First-principles data

compound	symmetry	theory	remark	formation energy per atom [eV atom⁻¹]
BaPd2CSe	P4mm, No. 99	DFT-PBE	doubtful: it includes the strain energy of another functional's geometry	-0.2